Within DFT-r2SCAN, a complex of a carbon dopant on an oxygen site and a lanthanum dopant on a hafnium site in monoclinic hafnia (P2$_1$/c, no. 14) (O site with Hf coordination number 3 and average bond distance 2.08 Å, supercell moment 2 μB for charge +1, 1 μB for charge 0, metastable atomic arrangement for charge 0) (remark: it has rearranged away from the named sites; one charge is never the lowest (negative U); the host also self-traps holes; such barriers missed their lab check, and real ones can be far lower) is found to have a non-radiative hole-capture barrier by Marcus theory, starting from charge state 0 of 0.34 eV.
gaseous SiMe3(CH2tBu) (name: trimethyl(neopentyl)silane) was studied in binary-encounter-Bethe (BEB) theory on G0W0 levels//ωB97X-D3(BJ) (remark: not checked against measurements), where its E(σ$_{max}$) for electron-impact ionization equals 70 eV.
A Ga atom (bonded to 3 O and 1 H; to 4 O without the defect; 1.71 Å from the defect) at an O vacancy holding two H (charge +2; as one H on metal and a hydroxyl; the missing O was bonded to 2 Ga and 1 Zn; nearest metals Ga at 1.7 Å, Ga at 1.9 Å, Zn at 2.3 Å, Zn at 2.7 Å and Ga at 3.4 Å) in non-crystalline Ga-Zn oxide of metal composition Ga:Zn = 1:1 was studied in LAK on r2SCAN geometries (remark: such values missed their lab check; a learned potential made the glass), where its ⁷¹Ga quadrupolar coupling constant C_Q equals 32.7 MHz.
Within r2SCAN+rVV10, (001)-oriented polar orthorhombic HfO$_2$ (space group Pca2_1) between short-circuited (110)-oriented molybdenum electrodes (8 cation planes thick, bcc Mo strained to fit the film, abrupt single-domain model, polarization counted from cubic fluorite, with 1/2 H added for each outermost cation at its top interface, polarized toward the top interface) (remark: not checked against measurements) is found to have a change in the top electron barrier on going from the stoichiometric to the off-stoichiometric interface of -0.12 eV.
Within DD-RSH-CAM, a potassium dopant on a tin site in rutile stannic oxide is found to have a nearest-neighbour K–O distance, charge state 0 of 2.25 angstrom and a magnitude of the K displacement from its lattice site for defect charge 0 of 0.34 angstrom.
Within RPBE on r2SCAN geometries, an extra Nb atom in amorphous TaB2 (relaxed from the largest voids, mean over sites) (remark: not checked against measurements; a learned potential made the glass) is found to have a dissolution energy relative to bulk Nb of -0.27 eV.
Within DFT-r2SCAN, an O atom (bonded to 3 Ga at 1.79 to 1.98 Å) in non-crystalline In-Ga oxide of metal composition In:Ga = 1:5 (pristine, quenched model 5) (remark: such values missed their lab check; a learned potential made the glass; the sign means little, as η is near 1) is found to have a C_Q(¹⁷O) of 4.12 MHz and an EFG tensor asymmetry of 0.91.
A molybdenum dopant on a germanium site in rutile germania (P4$_2$/mnm, no. 136) (charge +1, spin 1/2, about D2h symmetry, nucleus: O with 2 Ge at 1.89 to 1.94 Å and 1 Mo at 1.94 Å, 1.94 Å from the atom with the most spin, mean of 4 alike) was studied in DFT-HSE06, where its ¹⁷O hyperfine coupling (A$_{xx}$ + A$_{yy}$ + A$_{zz}$)/3 equals 5.09 MHz, its A$_{dip}$(¹⁷O) (A∥ = A$_{iso}$ + 2A_dip) equals -3.47 MHz, its electric quadrupole interaction constant eQV_zz/h of O-17 equals 3.78 MHz, its asymmetry parameter of the electric-field-gradient (EFG) tensor equals 0.89, its spin density integrated over the atom's Voronoi cell equals 0.023 electrons and its s-orbital spin population in the atom's PAW sphere equals -0.001 electrons.
Within DFT-HSE06, a complex of a boron dopant on an aluminum site and the nitrogen self-interstitial in w-aluminum nitride (charge +1, spin 1, about Cs symmetry, nucleus: B with 4 N at 1.61 to 1.63 Å, part of the defect, 1.62 Å from the atom with the most spin) (remark: the ground state is unsure; in a test radical the isotropic part was over 25% off the all-electron value) is found to have a smallest-magnitude ¹¹B A-tensor principal component of 7.52 MHz, a middle ¹¹B hyperfine tensor eigenvalue (ordered by magnitude) of 7.80 MHz, a largest-magnitude principal value of A(¹¹B) of 22.6 MHz and a core-polarization contribution to the ¹¹B isotropic hyperfine coupling constant of -2.65 MHz.
Those unreacted O-H bonds that were held in place (5 per cell) around the step O-Mo(NMe2)3* → O-MoH(NMe2)2* + MeN=CH2 (earlier: Mo(NMe2)4 binds at O-H and loses NMe2 as HNMe2) on α-cristobalite SiO2(101) with 4.9 single silanols per nm² (1.6 nm² cell) was studied in finite-field PBEsol (remark: not checked against measurements; the product may have lower forms; each bond is taken as a local mode), where its integrated molar absorption coefficient summed over their IR stretching bands (after the step, field normal to the surface) equals 24 km/mol.
Within DFT-HSE06, O_i near the a-HfO$_2$/a-Al$_2$O$_3$ interface (z = 1.8 Å into a-HfO$_2$ (z = 0 at interface 1), bonding neighbors: q = +2, 2 Al + 1 O, and q = -2, 4 Al) (remark: one site in one model; a metastable level; the defect moves or rebonds away from this site; not converged with the cell's size; its depth differs with its charge; this method missed its lab check; includes rebonding) is found to have a mass-weighted distortion ΔQ (0/-1) of 26.7 amu^½ Å.
An interstitial platinum atom in sapphire (aluminum oxide) (charge +1, spin 1/2, about C1 symmetry, nucleus: O with 4 Al at 1.86 to 1.99 Å, 2.48 Å from the atom with the most spin) was studied in DFT-HSE06, where its atomic p spin population ρ$_p$ (PAW sphere) equals -0.007 electrons.
Within DFT-r2SCAN, a chlorine dopant on an oxygen site in cuprite copper(I) oxide (total spin moment of 1 μB in the 0 charge state and 0 μB in the -1 charge state, with a metastable structure in the 0 charge state) (remark: it has rearranged away from the named sites; one charge is never the lowest (negative U); such values missed their lab check) is found to have a lattice relaxation energy in charge state 0, starting from the relaxed structure of charge state -1 of 0.10 eV, a Huang–Rhys factor S for relaxation in charge state 0 from the geometry of charge state -1 of 11, an effective mode energy in charge state 0, one-dimensional 0/-1 configuration coordinate of 6 meV, a lattice relaxation energy in charge state -1, starting from the relaxed structure of charge state 0 of 0.09 eV, a Huang–Rhys factor S for relaxation in charge state -1 from the geometry of charge state 0 of 12 and an effective mode energy in charge state -1, one-dimensional 0/-1 configuration coordinate of 5 meV.
Within DFT-r2SCAN, an In atom (bonded to 6 O; 2.81 Å from the defect) at an O vacancy holding two H (charge +2; as one H on metal and a hydroxyl; the missing O was bonded to 4 In; nearest metals In at 2.0 Å, In at 2.3 Å, In at 2.4 Å, In at 2.9 Å and In at 4.0 Å) in In$_2$O$_3$ (amorphous) (remark: not checked against measurements; a learned potential made the glass; without the cell's charged background, about 0.2 eV higher per unit of positive charge; with the core hole its sign may differ) is found to have an In 1s XPS binding energy shift (initial-state approximation) referenced to the mean of all In sites in the defect-free film of -0.36 eV and an initial-state In 1s core-level binding energy shift relative to the same atom in the defect-free structure of 0.04 eV.
HCHO* → HCO* + H* on Ru(0001) already carrying 11.8 × 10¹⁴ O adatoms/cm² (simulation cell of 1.02 nm² in the surface plane) was studied in harmonic transition-state theory on RPBE//rev-vdW-DF2 (remark: the barrier may be too high, as the path starts above the reactants' lowest state), where its log10 of the site-normalized backward rate constant in s⁻¹ at unit coverages, 300 °C equals 7.6.
the product complex of the gas-phase ligand exchange MnCp2 + AlCl3 → MnCpCl + AlCpCl2 (sextet) was studied in ωB97X-V, where its separation of the aluminum and carbon atoms between which the reaction forms a bond equals 2.22 angstrom and its aluminum-carbon bond order from Mayer analysis for the bond that the reaction forms equals 2.23.
Within optB88-vdW on rev-vdW-DF2 geometries, an ordered monolayer of the carboxylic acid C5H10O2 (R-COOH → RCOO* + ½ H2, R = butyl) on bare tetragonal W2N(001), of the β-Mo2N type (remark: this kind of calculation missed its lab check) is found to have a preferred areal density based on per-molecule energy (3.64 versus 5.46) of 3.64 molecules/nm².
An O atom (bonded to 3 In; to 4 In without the defect; 2.38 Å from the defect) at an O vacancy holding one H (charge +1; as H on metal; the missing O was bonded to 4 In; nearest metals In at 2.0 Å, In at 2.5 Å, In at 2.6 Å, In at 3.4 Å and In at 4.2 Å) in amorphous phase of In-Ga-Zn-O with 10:1:1 cation stoichiometry was studied in DFT-r2SCAN (remark: such values missed their lab check; a learned potential made the glass), where its C_Q(¹⁷O) equals 6.35 MHz and its EFG tensor asymmetry equals 0.51.
a polar o-phase (Pca21) ZrO$_2$ (101) film with 8 layers of metal ions and vacuum on both sides (unpassivated film, in-plane lattice biaxially strained by -1.5%, c is the polar axis) was studied in r2SCAN+rVV10 (remark: not checked against measurements), where its energy of the corresponding bulk at the same strain with respect to unstrained monoclinic (P21/c) bulk equals 53.3 meV per cation.
Si–O bond cleavage in Si(OSiH$_3$)(OH)$_2$-OH (a cluster model of SiO$_2$) by aqueous F⁻ in the presence of NH$_4$⁺ (associative mechanism, 3 additional explicit waters, preformed etchant complex at 1 mol/L) was studied in ωB97M-V/SMD//B3LYP-D4 (remark: this method missed its lab check), where its complexation free energy at 25 °C (reactant complex minus separated reactants) equals 10.9 kJ/mol, its Gibbs energy of activation Δ‡G for TS1 measured from the isolated reactants (formation of the Si-F bond, 25 °C) equals 40.2 kJ/mol, its G(first intermediate, adduct) − G(separated reactants) at 25 °C equals 19.5 kJ/mol, its G$_{rel}$ of the 2nd TS (2 H transfers, T = 25 °C, zero at isolated reactants) equals 51.3 kJ/mol, its Gibbs free energy of the second intermediate (adduct) relative to the separated reactants at 25 °C equals 46.8 kJ/mol and its TS3 free energy vs. free reactants (H transfer with Si-O bond rupture, 25 °C) equals 52.6 kJ/mol.
Within rev-vdW-DF2, the band of the symmetric Hf-O stretch of O bonded to Hf and three La (mixed with the La-O stretch of O bonded to Hf and three La; one mode per cell) at the reacting site after the step O-H* + O-HfCl3* → (O)2HfCl2* + HCl (earlier: HfCl4 binds at O-H and loses Cl as HCl) on hydroxylated h-La$_2$O$_3$(0001) (10.0 OH nm⁻²) (lateral cell size 1.2 nm²) (remark: such values missed their lab check in r2SCAN+rVV10; one of several forms of this termination; the product may have lower forms) is found to have a harmonic vibrational frequency of 655 cm⁻¹.
Within DFT-PBEsol, the band of the rock of CH3 bonded to N (mixed with the rock of CH3 bonded to C; N-C stretch of CH2 bonded to C and N; the higher in wavenumber of 2 such; 6 modes per cell) at the reacting site after the step Hf(NEtMe)4 → Hf(NEtMe)3* + NEtMe* on clean germanium (100) surface with p(2×2) dimer buckling (lateral cell size 1.3 nm²) (remark: another conformer than in r2SCAN+rVV10; the product may have lower forms) is found to have a harmonic band position averaged over modes with intensities as weights of 1138 cm⁻¹.
antipolar orthorhombic (Pbca) Hf0.5Zr0.5O2 with Al on 12.5% of the cation sites and compensating vacancies on 3.12% of the O sites (clamped to the polar phase's (111) plane at 0% biaxial strain, in its own lowest orientation, one quasi-random Hf14Zr14Al4O62 cell) was studied in r2SCAN+rVV10 (remark: not checked against measurements), where its shortest axis of the pseudocubic unit cell equals 4.983 angstrom, its intermediate axis length of the pseudocubic unit cell equals 5.036 angstrom and its longest pseudocubic axis equals 5.210 angstrom.
aqueous Ge(SiH3)3-OH (before any attack on the bond shown by the dash) was studied in ωB97M-V/SMD//B3LYP-D4, where its Wiberg index of the scissile Ge–O bond to the leaving group equals 0.73, its IAO partial charge of the central Ge equals 0.33 e, its net atomic charge of the leaving O from IAO population analysis equals -0.89 e, its energy of the highest occupied molecular orbital equals -9.252 eV and its LUMO energy (may be a diffuse state) equals 0.746 eV.